Computed values

Task: estimate the TASK result for Mn1 Mo1 Nb6 (Pmmm).
Answer: near-Fermi-level density of states (DOS, window half-width ≈ 0.4 eV) 0.797 states/eV per atom

Q: What does r²SCAN+rVV10 give for Sn2Re2S3Te5 (P3m1)?
A: The near-Fermi-level density of states (DOS, window half-width ≈ 0.4 eV) is 0.624 states/eV per atom.

Q: What does PBEsol give for Ru13 Sn3 (Pm3̄m)?
A: The near-Fermi-level density of states (DOS, window half-width ≈ 0.4 eV) is 1.537 states/eV per atom, the spin polarisation of the electronic states near the Fermi level is -2.91 % and the largest local spin magnetic moment μ_spin is 1.359 μ_B.

Task: estimate the PBEsol result for In11 Ta5 (P4mm).
Answer: near-Fermi-level density of states (DOS, window half-width ≈ 0.4 eV) 0.546 states/eV per atom

Task: estimate the HSE06 result for Co2 Sc4 Sn5 (C2/m) (using the Y₄Co₂Sn₅ cell parameters).
Answer: near-Fermi-level density of states (DOS, window half-width ≈ 0.4 eV) 0.430 states/eV per atom

Task: estimate the PBEsol+D3(BJ) result for C₄H₁₀Br₂AuN₁₀ (P1̄).
Answer: near-Fermi-level density of states (DOS, window half-width ≈ 0.4 eV) 0.104 states/eV per atom

Task: estimate the vdW-DF2 result for Hf2 Ir1 O8 Ti1 (C2/m) (-3% equibiaxial strain in (001)).
Answer: near-Fermi-level density of states (DOS, window half-width ≈ 0.4 eV) 0.355 states/eV per atom, spin polarisation of the electronic states near the Fermi level -38.19 % and largest local spin magnetic moment μ_spin 0.597 μ_B

Q: What does revTPSS give for Co2Ni3Si10 (Immm) (+2.4% biaxial strain in the (001) plane, other dimensions held)?
A: The near-Fermi-level density of states (DOS, window half-width ≈ 0.4 eV) is 0.200 states/eV per atom.

Task: estimate the PBEsol result for Sr4In3AuN4 (I4mm) (-1.5% biaxial strain in the (001) plane).
Answer: near-Fermi-level density of states (DOS, window half-width ≈ 0.4 eV) 0.355 states/eV per atom, strain energy per atom 4.000 meV/atom and mean in-plane stress σ_∥ (positive = tensile) -2.188 GPa

Task: estimate the HSE06 result for Ca4ZnCu5Sn2 (Amm2).
Answer: near-Fermi-level density of states (DOS, window half-width ≈ 0.4 eV) 0.351 states/eV per atom

Q: What does mBEEF give for HfZr3Pb2As2 (P3m1)?
A: The near-Fermi-level density of states (DOS, window half-width ≈ 0.4 eV) is 0.665 states/eV per atom.

Task: estimate the r²SCAN+D3(BJ) result for Mo3 S2 Se6 V1 (Pm) (+2.4% equibiaxial strain in (001)).
Answer: near-Fermi-level density of states (DOS, window half-width ≈ 0.4 eV) 0.301 states/eV per atom, strain energy per atom 14.82 meV/atom and mean in-plane stress σ_∥ (positive = tensile) 5.025 GPa

Q: What does HSE06+D3(BJ) give for Hf2 S5 Se3 Ta2 (P3m1) (under an applied pressure of 3 GPa)?
A: The near-Fermi-level density of states (DOS, window half-width ≈ 0.4 eV) is 0.259 states/eV per atom.

Q: What does r2SCAN give for Al2 Ga1 In3 N5 Sb1 (Cm) (using the In₃Al₂GaN₅As cell parameters) (remark: doubtful)?
A: The near-Fermi-level density of states (DOS, window half-width ≈ 0.4 eV) is 0.174 states/eV per atom.

Task: estimate the LDA result for As3 Ge4 In4 S4 Sb1 (R3m).
Answer: near-Fermi-level density of states (DOS, window half-width ≈ 0.4 eV) 0.070 states/eV per atom

Task: estimate the r2SCAN result for Fe3 Ni6 Pd1 Pt2 (Pmm2) (under an applied pressure of 7.5 GPa).
Answer: near-Fermi-level density of states (DOS, window half-width ≈ 0.4 eV) 0.651 states/eV per atom, spin polarisation of the electronic states near the Fermi level -57.16 % and largest local spin magnetic moment μ_spin 3.294 μ_B

Task: estimate the HSE06 result for Co8 Fe2 Nb1 (C2/m).
Answer: near-Fermi-level density of states (DOS, window half-width ≈ 0.4 eV) 0.381 states/eV per atom, spin polarisation of the electronic states near the Fermi level -35.87 % and largest local spin magnetic moment μ_spin 3.204 μ_B

Task: estimate the r²SCAN+D3(BJ) result for C₈H₆N₂O₂Te₄ (P1̄) (-1.5% equibiaxial strain in (010)).
Answer: near-Fermi-level density of states (DOS, window half-width ≈ 0.4 eV) 0.086 states/eV per atom, strain energy per atom 0.877 meV/atom and mean in-plane stress σ_∥ (positive = tensile) -0.637 GPa

Task: estimate the LDA (VWN) result for Co3 Pt1 Si8 (Cmmm).
Answer: near-Fermi-level density of states (DOS, window half-width ≈ 0.4 eV) 0.292 states/eV per atom

Task: estimate the MS-B86bl result for WTa3S7Te (Pm).
Answer: near-Fermi-level density of states (DOS, window half-width ≈ 0.4 eV) 0.530 states/eV per atom

Task: estimate the PBEsol result for Mn1 Sb3 Zr5 (P6₃/mcm) (FM state).
Answer: near-Fermi-level density of states (DOS, window half-width ≈ 0.4 eV) 0.780 states/eV per atom, spin polarisation of the electronic states near the Fermi level -0.14 % and largest local spin magnetic moment μ_spin 1.567 μ_B

Task: estimate the r²SCAN+SOC result for Ag1 Al3 In1 Ru2 (Amm2).
Answer: near-Fermi-level density of states (DOS, window half-width ≈ 0.4 eV) 0.369 states/eV per atom

Task: estimate the MS2 result for Fe1 Lu1 Si1 (Pnma).
Answer: near-Fermi-level density of states (DOS, window half-width ≈ 0.4 eV) 0.927 states/eV per atom

Task: estimate the vdW-DF3-opt1 result for As3 Ba2 Pd3 (Immm).
Answer: near-Fermi-level density of states (DOS, window half-width ≈ 0.4 eV) 0.392 states/eV per atom

Q: What does r2SCAN give for Ca2 Pd9 Sr1 (R3̄m) (remark: doubtful: the average over energy may be far from the value at the Fermi level itself, and can even change the other way)?
A: The near-Fermi-level density of states (DOS, window half-width ≈ 0.4 eV) is 0.595 states/eV per atom.

Task: estimate the LDA result for B6 Mn2 Sc1 (Immm) (spin polarization neglected).
Answer: near-Fermi-level density of states (DOS, window half-width ≈ 0.4 eV) 0.480 states/eV per atom

Q: What does BLYP give for B1 Pd2 (I4/mcm)?
A: The near-Fermi-level density of states (DOS, window half-width ≈ 0.4 eV) is 0.403 states/eV per atom.

Q: What does PBEsol give for Si1 V3 (I4̄2m)?
A: The near-Fermi-level density of states (DOS, window half-width ≈ 0.4 eV) is 0.875 states/eV per atom.

Task: estimate the PBEsol result for Sr2CaMgCu4Sb4 (C2/m) (+1% biaxial strain in the (001) plane, other dimensions held).
Answer: near-Fermi-level density of states (DOS, window half-width ≈ 0.4 eV) 0.114 states/eV per atom, strain energy per atom 1.835 meV/atom and mean in-plane stress σ_∥ (positive = tensile) 1.278 GPa

Q: What does PBEsol give for Pt1 Sn1 Te4 (Imma) (remark: doubtful)?
A: The near-Fermi-level density of states (DOS, window half-width ≈ 0.4 eV) is 0.466 states/eV per atom.

Task: estimate the PBEsol result for Cr5NiTe8 (P2/m) (-1.5% biaxial strain in the (001) plane).
Answer: near-Fermi-level density of states (DOS, window half-width ≈ 0.4 eV) 0.509 states/eV per atom, spin polarisation of the electronic states near the Fermi level 34.50 %, largest local spin magnetic moment μ_spin 2.989 μ_B, strain energy per atom 3.125 meV/atom and mean in-plane stress σ_∥ (positive = tensile) -1.442 GPa

Task: estimate the PBEsol result for Fe1 Nb4 Ta3 (P4/mmm) (opposite spins on successive (100) layers).
Answer: near-Fermi-level density of states (DOS, window half-width ≈ 0.4 eV) 1.099 states/eV per atom and largest local spin magnetic moment μ_spin 0.775 μ_B